Simulation summary

crystal	case	theory	remark	change in transition-state energy from the clean surface, with both energies relative to the gas [eV]
*H2O → *OH + *H on CH2CHCH2*-precovered Rh(111), 3.0 CH2CHCH2* nm⁻²	in-plane cell area 1.01 nm²	optB88-vdW//rev-vdW-DF2	the same calculation in rev-vdW-DF2 missed its lab check on clean surfaces' barriers; it binds differently on the clean surface	-0.05
conversion of adsorbed dicarbonyl(cyclopentadienyl)ethylruthenium to Ru(CH3CH)Cp(CO)2* + H* on Ru(10-15) precovered by 4.1 C2H5 per nm²	in-plane cell area 1.69 nm²	RPBE//rev-vdW-DF2	it binds differently on the clean surface	1.60